DFT results

crystal	system	theory	remark	result
Ni at the Σ3 (111)[1-10] symmetric tilt grain boundary in bcc Mo	one solute atom per 0.69 nm²	PBEsol	only its sign in r2SCAN was checked against measurements	Rice-Wang change in the work of separation per solute atom (negative if embrittling) (solute at its most stable site on either fracture surface) 0.32 eV
Rh-substituting Cu at the [001] symmetric tilt Σ5 (310) grain boundary in CsCl-type RhAl	Γ = 1/0.84 atoms/nm²	PBEsol	not checked against measurements	Rice-Wang change in the work of separation per solute atom (negative if embrittling) (solute at its most stable site on either fracture surface) -0.24 eV
Ta segregant at the O-terminated Mo(110)/SiO2(0001) coincidence interface (SiO2 as α-quartz)	solute coverage 1 atom per 1.19 nm², 17:6 coincidence cell, 4.7° rotation, SiO2 strained -0.9% and -4.3%	RPBE	the same calculation in r2SCAN missed its lab check; an idealized interface, with no sites tried inside the SiO2; the partner has distorted; the conductor would break within itself first; the fracture surfaces are metastable; the bare oxygen-rich face may have a lower form	Rice-Wang change in the work of separation per solute atom (negative if embrittling) (solute on the Mo fracture surface) 0.41 eV
interstitial N at the coincidence interface of Al3Sc(111) with Ru(0001)	one solute atom per 0.87 nm², matched at 3:13 surface cells, rotated by 16.1°, Ru strained by 2.7% and 2.7%	r2SCAN	this method missed its lab check; an idealized interface, with no sites tried inside the Ru; the conductor would break within itself first	Rice-Wang change in the work of separation per solute atom (negative if embrittling) (solute on the Ru fracture surface) -0.12 eV; change in the work of separation per area (solute on the Ru fracture surface) -0.02 J/m²
interfacial Al in the Ir(111)/Ti-TiN(111) coincidence interface (Ti-terminated TiN)	solute coverage 1 atom per 1.02 nm², 16:13 coincidence cell, 13.9° rotation, TiN strained 0.8% and 0.8%	RPBE	the same calculation in r2SCAN missed its lab check; an idealized interface, with no sites tried inside the TiN; the conductor would break within itself first	Rice-Wang change in the work of separation per solute atom (negative if embrittling) (solute on the TiN fracture surface) 1.57 eV
interfacial Mg in the Al(111)/Ti-TiN(111) coincidence interface (Ti-terminated TiN)	solute coverage 1 atom per 0.90 nm², 13:12 coincidence cell, 16.1° rotation, TiN strained -1.7% and -1.7%	RPBE	the same calculation in r2SCAN missed its lab check; an idealized interface, with no sites tried inside the TiN; the fracture surfaces are metastable; the conductor would break within itself first	Rice-Wang change in the work of separation per solute atom (negative if embrittling) (solute on the Al fracture surface) -0.63 eV
silicon at the coincidence-lattice interface between Mo(110) and the N-terminated (000-1) face of wurtzite-structure AlN	solute coverage 1 atom per 0.84 nm², 6:5 coincidence cell, 19.5° rotation, AlN strained 1.4% and -0.6%	r2SCAN	this method missed its lab check; an idealized interface, with no sites tried inside the AlN	Rice-Wang change in the work of separation per solute atom (negative if embrittling) (solute on the Mo fracture surface) -0.71 eV; change in the work of separation per area (solute on the Mo fracture surface) -0.14 J/m²
O at an interstitial site of the Σ5 (310)[001] symmetrical tilt boundary in CsCl-structured RuAl	Γ = 1/0.84 atoms/nm²	RPBE	not checked against measurements	Rice-Wang change in the work of separation per solute atom (negative if embrittling) (solute at its most stable site on either fracture surface) -1.04 eV
interstitial H at the coincidence interface of Al3Sc(111) with Si-terminated 3C-SiC(111)	solute coverage 1 atom per 1.16 nm², 4:13 coincidence cell, 13.9° rotation, SiC strained 4.1% and 4.1%	RPBE	the same calculation in r2SCAN missed its lab check; an idealized interface, with no sites tried inside the SiC; the conductor would break within itself first	Rice-Wang change in the work of separation per solute atom (negative if embrittling) (solute on the Al3Sc fracture surface) -0.28 eV
sulfur at the Σ5 (210)[001] symmetric tilt grain boundary in fcc silver	Γ = 1/0.75 atoms/nm²	PBEsol	only its sign in r2SCAN was checked against measurements	Rice-Wang change in the work of separation per solute atom (negative if embrittling) (solute at its most stable site on either fracture surface) -0.83 eV
grain-boundary S in fcc Cu (Σ19 symmetric tilt, (331) plane, [1-10] axis)	Γ = 1/1.11 atoms/nm²	RPBE	only its sign in r2SCAN was checked against measurements	Rice-Wang change in the work of separation per solute atom (negative if embrittling) (solute at its most stable site on either fracture surface) -1.61 eV
fcc Ir Σ9 (221)[1-10] symmetrical tilt grain boundary with F impurity	Γ = 1/0.89 atoms/nm²	RPBE	only its sign in r2SCAN was checked against measurements	Rice-Wang change in the work of separation per solute atom (negative if embrittling) (solute left where the cleavage finds it) -2.06 eV
Si at the Σ7 (21-30)[0001] symmetric tilt grain boundary in hcp Ru	one solute atom per 0.61 nm²	r2SCAN	only its sign was checked against measurements; the host has moments that may be an artifact	Rice-Wang change in the work of separation per solute atom (negative if embrittling) (solute left where the cleavage finds it) -0.23 eV; change in the work of separation per area (solute left where the cleavage finds it) -0.06 J/m²
Cl substituting for Si at the metastable form of the coincidence interface of tetragonal MoSi2(110) with O-terminated α-quartz SiO2(0001)	solute coverage 1 atom per 1.59 nm², 9:7 coincidence cell, 19° rotation, SiO2 strained 4.4% and 4%	RPBE	the same calculation in r2SCAN missed its lab check; an idealized interface, with no sites tried inside the SiO2; the partner has distorted; the clean interface may be only metastable; the conductor would break within itself first; the fracture surfaces are metastable; the bare oxygen-rich face may have a lower form	Rice-Wang change in the work of separation per solute atom (negative if embrittling) (solute on the MoSi2 fracture surface) -2.31 eV
B substituted for Si at the (211) twin boundary of C11b-type WSi2	Γ = 1/0.85 atoms/nm²	PBEsol	not checked against measurements	Rice-Wang change in the work of separation per solute atom (negative if embrittling) (solute at its most stable site on either fracture surface) 0.93 eV
Sb in place of Si at the MoSi2(110) (tetragonal) / TiN(111) (Ti-terminated) coincidence interface	solute coverage 1 atom per 0.71 nm², 4:9 coincidence cell, 0.1° rotation, TiN strained 0.9% and 0.6%	PBEsol	the same calculation in r2SCAN missed its lab check; an idealized interface, with no sites tried inside the TiN; the conductor would break within itself first	Rice-Wang change in the work of separation per solute atom (negative if embrittling) (solute on the TiN fracture surface) -2.00 eV
Cl substituting for Ni at the (110) twin boundary in MnP-type NiSi	one solute atom per 0.68 nm²	r2SCAN	not checked against measurements; the fracture surfaces are metastable	Rice-Wang change in the work of separation per solute atom (negative if embrittling) (solute at its most stable site on either fracture surface) -5.63 eV; change in the work of separation per area (solute at its most stable site on either fracture surface) -1.33 J/m²; free-surface segregation energy from a substitutional site in bulk NiSi (negative if bound) (solute at its most stable site on either fracture surface) -6.82 eV
Cu substituting for Ni at the Σ11 (113)[1-10] symmetric tilt grain boundary in fluorite NiSi2	one solute atom per 0.72 nm²	PBEsol	not checked against measurements	Rice-Wang change in the work of separation per solute atom (negative if embrittling) (solute at its most stable site on either fracture surface) -0.67 eV
interfacial Sn in the Cu(111)/Ti-TiN(111) coincidence interface (Ti-terminated TiN)	solute coverage 1 atom per 0.66 nm², 4:3 coincidence cell, 30° rotation, TiN strained -2.4% and -2.4%	PBEsol	the same calculation in r2SCAN missed its lab check; an idealized interface, with no sites tried inside the TiN; the conductor would break within itself first	Rice-Wang change in the work of separation per solute atom (negative if embrittling) (solute on the Cu fracture surface) -1.05 eV
Mn substituting for W at the coincidence interface of tetragonal WSi2(110) with Ti-terminated TiN(111)	one solute atom per 0.71 nm², matched at 4:9 surface cells, rotated by 0.2°, TiN strained by 1.2% and 0.4%	PBEsol	the same calculation in r2SCAN missed its lab check; an idealized interface, with no sites tried inside the TiN; the conductor would break within itself first	Rice-Wang change in the work of separation per solute atom (negative if embrittling) (solute on the TiN fracture surface) 2.52 eV
S at the coherent Cu(111)/bilayer h-BN interface	solute coverage 1 atom per 0.66 nm², 1:1 coincidence cell, 0° rotation, BN strained 0.7% and 0.7%	rev-vdW-DF2	the same calculation in r2SCAN missed its lab check; an idealized interface, with no sites tried inside the BN	Rice-Wang change in the work of separation per solute atom (negative if embrittling) (solute on the Cu fracture surface) -0.57 eV
Ti substituting for Cu at the (101)[010] symmetric tilt grain boundary in θ-CuAl2	one solute atom per 0.92 nm²	PBEsol	not checked against measurements; a lower structure of the clean boundary exists	Rice-Wang change in the work of separation per solute atom (negative if embrittling) (solute at its most stable site on either fracture surface) -0.31 eV
cobalt segregated at the Ru(0001)∥TiN(001) coincidence interface	solute coverage 1 atom per 1.01 nm², 16:11 coincidence cell, 4.3° rotation, TiN strained 3.1% and -0.2%	RPBE	the same calculation in r2SCAN missed its lab check; an idealized interface, with no sites tried inside the TiN	Rice-Wang change in the work of separation per solute atom (negative if embrittling) (solute on the TiN fracture surface) 3.05 eV
chlorine atom replacing iridium at the Σ3 [1-10](112) symmetric tilt grain boundary in IrAl of CsCl type	Γ = 1/0.88 atoms/nm²	RPBE	not checked against measurements	Rice-Wang change in the work of separation per solute atom (negative if embrittling) (solute at its most stable site on either fracture surface) -5.12 eV
Cl substituting for Co at the coincidence interface of Si-terminated CoSi2(111) with β-Si3N4(0001)	one solute atom per 0.49 nm², matched at 4:1 surface cells, rotated by 0°, Si3N4 strained by -1.2% and -1.2%	r2SCAN	this method missed its lab check; an idealized interface, with no sites tried inside the Si3N4; may not be fully relaxed; the fracture surfaces are metastable	Rice-Wang change in the work of separation per solute atom (negative if embrittling) (solute on the CoSi2 fracture surface) -2.42 eV; change in the work of separation per area (solute on the CoSi2 fracture surface) -0.79 J/m²
Ti at the coincidence interface of Ru(0001) with Al-terminated α-Al2O3(0001)	solute coverage 1 atom per 0.76 nm², 3:1 coincidence cell, 30° rotation, Al2O3 strained -1.6% and -1.6%	PBEsol	the same calculation in r2SCAN missed its lab check; an idealized interface, with no sites tried inside the Al2O3; the cell's two interfaces act on each other across the thin layer	Rice-Wang change in the work of separation per solute atom (negative if embrittling) (solute on the Ru fracture surface) 0.29 eV
P_Sc at the Σ5 (210)[001] STGB in L1₂ Al3Sc	Γ = 1/1.12 atoms/nm²	RPBE	not checked against measurements; a lower, rearranged form isn't counted	Rice-Wang change in the work of separation per solute atom (negative if embrittling) (solute at its most stable site on either fracture surface) -0.69 eV
Th at the Ir(111)‖3C-SiC(111) coincidence interface, SiC being Si-terminated	solute coverage 1 atom per 0.77 nm², 4:3 coincidence cell, 30° rotation, SiC strained 1.9% and 1.9%	r2SCAN	this method missed its lab check; an idealized interface, with no sites tried inside the SiC; the conductor would break within itself first; includes a transfer of charge that parted faces wouldn't have	Rice-Wang change in the work of separation per solute atom (negative if embrittling) (solute on the SiC fracture surface) 0.45 eV; change in the work of separation per area (solute on the SiC fracture surface) 0.09 J/m²
Cl substituting for Si at the (114)[1-10] symmetric tilt grain boundary in C11b MoSi2	one solute atom per 0.81 nm²	RPBE	not checked against measurements; the fracture surfaces are metastable	Rice-Wang change in the work of separation per solute atom (negative if embrittling) (solute at its most stable site on either fracture surface) -4.18 eV
interstitial C at the coincidence interface of tetragonal MoSi2(110) with two sheets of graphene	one solute atom per 0.71 nm², matched at 4:13 surface cells, rotated by 13.9°, graphene strained by 2.1% and 1.8%	RPBE+D4	the same calculation in r2SCAN missed its lab check; an idealized interface, with no sites tried inside the graphene	Rice-Wang change in the work of separation per solute atom (negative if embrittling) (solute on the MoSi2 fracture surface) -0.30 eV
Ta at the coincidence interface of Cu(111) with N-terminated WC-type TaN(0001)	one solute atom per 0.66 nm², matched at 4:3 surface cells, rotated by 30°, TaN strained by -0.6% and -0.6%	PBEsol	the same calculation in r2SCAN missed its lab check; an idealized interface, with no sites tried inside the TaN; the two sides sheared, so it depends on the coverage; the fracture surfaces are metastable	Rice-Wang change in the work of separation per solute atom (negative if embrittling) (solute on the TaN fracture surface) -0.33 eV
Ni at the Mo(110)/TiN(111) coincidence interface with Ti-terminated TiN	solute coverage 1 atom per 0.98 nm², 14:13 coincidence cell, 0.8° rotation, TiN strained 0.2% and -2.7%	PBEsol	the same calculation in r2SCAN missed its lab check; an idealized interface, with no sites tried inside the TiN	Rice-Wang change in the work of separation per solute atom (negative if embrittling) (solute on the TiN fracture surface) -0.08 eV